Computed values

Calculations on trigonal Ni₃Pt₁₃Cu₂ [P31m, no. 157] with r²SCAN yield a largest atomic moment of 1.09 μB, a magnetisation of 0.18 T, a size of the spin polarisation at Fermi level of 3 % and a lead of parallel spins over the best other order of 8 meV per magnetic atom.
Calculations on MgAl2ZrN4 [R-3m] with r²SCAN yield a shear modulus of 111 GPa and a Young's modulus of 278 GPa.
With r2SCAN+rVV10, against HSE06's band edges, we obtain for Hᵢ in tetragonal HgBeTe₂ [P4̄2c, no. 112] a defect's donor level, below the conduction-band bottom of 0.88 eV, a defect's acceptor level, above the valence-band top of 0.69 eV, a defect's deepest level, from the nearer band edge of 0.69 eV and a formation energy of interstitial H⁺ at the valence-band top of 1.28 eV.
Calculations on orthorhombic Cs₂GeAs₂ [Ibam, no. 72] with rev-vdW-DF2 yield a computed band gap of 0.80 eV.
With HSE, we obtain for triclinic Ag₂₃Hg(AsO₄)₇(SO₄) [P1, no. 1] a volume of 15.0 Å³ per atom.
With r²SCAN, we obtain for orthorhombic Sr₂NF [Pnma, no. 62] a shear modulus of 28 GPa and a Young's modulus of 73 GPa.
With r²SCAN, we obtain for the (001) orthorhombic Cs₂TeO₄ surface [Pnma, no. 62] an ionization potential of 5.80 eV.
With r2SCAN+rVV10, we obtain for the (120) tetragonal H₂SiCO surface [P4/m, no. 83] a surface energy of 0.13 J/m².
Calculations on orthorhombic Al₄Ge₃O₁₂ [P2₁2₁2, no. 18] with HSE yield a computed band gap of 5.28 eV.
With HSE, we obtain for orthorhombic SnB₂O₄ [Pbcn, no. 60] a computed band gap of 3.60 eV.
With r²SCAN, we obtain for monoclinic Pd₃Te₄ [C2/m, no. 12] a density of 8.33 g/cm³, an energy above competing phases of 12 meV/atom, a cohesive energy of 3.40 eV/atom and a states at Fermi level of 0.44 per eV per atom.
Calculations on the (0001) surface of Sr8Zn15SiP16 [P3m1] with r²SCAN yield a surface energy of 0.47 J/m².